DFT results

We ran LDA on TaNbW2O8(010) in Cmmm (3.5 Å thin film) and found that its nearest-neighbor distance averaged over all atoms is 1.940 angstrom, its slab thickness between the outermost nuclei is 2.564 angstrom and its shortest interatomic contact is 1.890 angstrom.
When a 2D form of MoPI in P63mc (5-layer stack) is calculated with PBE+D3(BJ), the nearest-neighbor distance averaged over all atoms is 2.550 angstrom, the thickness between the outermost atoms is 28.32 angstrom and the average interlayer distance d is 6.202 angstrom.
When a (100) film of FeAs2 (about 10 Å thick, with Bi for the outermost As) is calculated with PBEsol, the nearest-neighbor distance averaged over all atoms is 2.361 angstrom, the thickness between the outermost atoms is 10.72 angstrom and the nearest-neighbour distance from a substitution site to the rest of the slab is 2.614 angstrom.
When nickel monoaluminide(100) in C2/m (10.7 Å thin film) is calculated with r2SCAN, the nearest-neighbor distance averaged over all atoms is 2.422 angstrom, the slab thickness between the outermost nuclei is 9.042 angstrom and the shortest interatomic contact is 2.383 angstrom.
When TaNbRu2(110) in P4/mmm (4.3 Å thin film) is calculated with PBEsol, the nearest-neighbor distance averaged over all atoms is 2.600 angstrom, the slab thickness between the outermost nuclei is 2.130 angstrom and the shortest interatomic contact is 2.590 angstrom.
When the (11-20) surface of In2GaAl2As5 in R3m (8.3 Å film) is calculated with PBEsol, the nearest-neighbor distance averaged over all atoms is 2.478 angstrom, the slab thickness between the outermost nuclei is 7.086 angstrom and the shortest interatomic contact is 2.435 angstrom.
We ran PBEsol on L12 LiAl3(111) (9.3 Å thin film) and found that its nearest-neighbor distance averaged over all atoms is 2.803 angstrom, its slab thickness between the outermost nuclei is 7.387 angstrom and its shortest interatomic contact is 2.788 angstrom.
We ran r2SCAN on cadmium tin arsenide(11-20) in R-3m (4.0 Å thin film) and found that its nearest-neighbor distance averaged over all atoms is 2.529 angstrom, its slab thickness between the outermost nuclei is 3.397 angstrom and its shortest interatomic contact is 2.495 angstrom.
We ran PBEsol on pyrite-type palladium diantimonide(001) (9.7 Å thin film) and found that its nearest-neighbor distance averaged over all atoms is 2.630 angstrom, its slab thickness between the outermost nuclei is 7.764 angstrom and its shortest interatomic contact is 2.613 angstrom.
We ran r2SCAN on the (100) surface of C11b Cr2Al in I4/mmm (7.3 Å film) (remark: doubtful) and found that its nearest-neighbor distance averaged over all atoms is 2.338 angstrom, its slab thickness between the outermost nuclei is 6.078 angstrom and its shortest interatomic contact is 2.161 angstrom.
When Zn2SeTe(11-20) in R3m (6.2 Å thin film) is calculated with r2SCAN, the nearest-neighbor distance averaged over all atoms is 2.455 angstrom, the slab thickness between the outermost nuclei is 4.695 angstrom and the shortest interatomic contact is 2.380 angstrom.
When fcc tin(111) (10.9 Å thin film) is calculated with PBEsol, the nearest-neighbor distance averaged over all atoms is 3.278 angstrom, the slab thickness between the outermost nuclei is 8.112 angstrom and the shortest interatomic contact is 3.278 angstrom.
We ran PBEsol on a thin film exposing the (100) face of ThCo2As2 (thickness ≈ 8 Å, indices referred to the ordered cell, Ni substituted for the outermost Co) and found that its nearest-neighbor distance averaged over all atoms is 2.419 angstrom, its thickness between the outermost atoms is 6.876 angstrom and its nearest-neighbour distance from a substitution site to the rest of the slab is 2.327 angstrom.
We ran PBEsol on GaAlAs2(11-20) in P3m1 (8.0 Å thin film) and found that its nearest-neighbor distance averaged over all atoms is 2.433 angstrom, its slab thickness between the outermost nuclei is 6.480 angstrom and its shortest interatomic contact is 2.410 angstrom.
When orthorhombic zirconium ruthenium phosphide(001) (14.6 Å thin film) is calculated with PBEsol, the nearest-neighbor distance averaged over all atoms is 2.475 angstrom, the slab thickness between the outermost nuclei is 13.34 angstrom and the shortest interatomic contact is 2.321 angstrom.
We ran LDA on a 2D form of Ta3CrTe3Se5 and found that its nearest-neighbor distance averaged over all atoms is 2.518 angstrom, its thickness between the outermost atoms is 4.124 angstrom, its lattice parameter a is 3.410 angstrom, its unit-cell edge length b is 11.71 angstrom, its mean Se–neighbor distance (3 nearest neighbors) is 2.520 angstrom and its mean Te–neighbor distance (3 nearest neighbors) is 2.765 angstrom.
When FeCoMnNi(110) in P4mm (8.2 Å thin film) is calculated with PBE, the nearest-neighbor distance averaged over all atoms is 2.414 angstrom, the slab thickness between the outermost nuclei is 6.311 angstrom and the shortest interatomic contact is 2.322 angstrom.
We ran PBEsol on the (110) surface of LiVF4 in I41/a (3.4 Å film) and found that its nearest-neighbor distance averaged over all atoms is 1.860 angstrom, its slab thickness between the outermost nuclei is 2.276 angstrom and its shortest interatomic contact is 1.793 angstrom.
We ran PBE on Zr2OsCu(110) in P4/mmm (9.2 Å thin film) and found that its nearest-neighbor distance averaged over all atoms is 2.740 angstrom, its slab thickness between the outermost nuclei is 7.104 angstrom and its shortest interatomic contact is 2.683 angstrom.
We ran PBE on the (110) surface of CoCuAl2 in P4/mmm (8.2 Å film) and found that its nearest-neighbor distance averaged over all atoms is 2.468 angstrom, its slab thickness between the outermost nuclei is 6.277 angstrom and its shortest interatomic contact is 2.387 angstrom.
We ran PBEsol on Rb2BrI(110) in P4/mmm (7.1 Å thin film) and found that its nearest-neighbor distance averaged over all atoms is 3.440 angstrom, its slab thickness between the outermost nuclei is 3.810 angstrom and its shortest interatomic contact is 3.332 angstrom.
When palladium(001) (7.8 Å thin film) is calculated with PBEsol, the nearest-neighbor distance averaged over all atoms is 2.722 angstrom, the slab thickness between the outermost nuclei is 5.739 angstrom and the shortest interatomic contact is 2.722 angstrom.
We ran PBEsol on the (010) surface of SrCaSi in Pnma (7.3 Å film) and found that its nearest-neighbor distance averaged over all atoms is 2.948 angstrom, its slab thickness between the outermost nuclei is 5.893 angstrom and its shortest interatomic contact is 2.848 angstrom.
We ran PBE on hafnium silicon selenide(100) in P4/nmm (8.9 Å thin film) and found that its nearest-neighbor distance averaged over all atoms is 2.622 angstrom, its slab thickness between the outermost nuclei is 7.202 angstrom and its shortest interatomic contact is 2.501 angstrom.